First-principles data

ordered Ge0.25Si0.75 (space group P3m1), (10-10)-plane biaxial strain: +1% / SevenNet-0 (machine-learned potential) / total energy per atom referenced to zero strain 2.008 meV/atom / mean in-plane normal stress in the tension-positive convention 1.482 GPa
GaSe, two-dimensional structure, uniaxial strain εxx = -1%, x ∥ shortest lattice vector / HSE06@PBE / electron affinity 3.62 eV